Calculated properties

formula; case; theory; remark; mean cation Bader charge in cation plane 7 [e]; mean cation Bader charge in cation plane 8 [e]
polar orthorhombic ZrO2(001) thin film (space group Pca2_1) with cobalt-terminated CoSi2(001) top and bottom electrodes shorted together; 8 cation planes thick, fluorite-type CoSi2 strained to fit the film, abrupt single-domain model, polarization counted from cubic fluorite, polarized from bottom to top, with one O moved from the film's outermost layer into the electrode at the top interface, one per 53 Å², neutral cell, planes counted from the interface that the polarization points away from; r2SCAN+rVV10; not checked against measurements; 2.67; 2.31
polar orthorhombic HfO2(001) thin film (space group Pca2_1) with silicon-terminated MoSi2(001) top and bottom electrodes shorted together; 8 cation planes thick, tetragonal MoSi2 strained to fit the film, abrupt single-domain model, polarization counted from cubic fluorite, polarized from bottom to top, with one O moved from the film's outermost layer into the electrode at the top interface, one per 52 Å², neutral cell, planes counted from the interface that the polarization points away from; r2SCAN+rVV10; not checked against measurements; 2.65; 2.25